DFT results

Within LDA, lithium hydride (LiH) in Fm-3m is found to have a calculated Eg^dir of 2.593 eV.
Within PBE0, CdZnTe2 in P3m1 is found to have a calculated Eg^dir of 2.181 eV.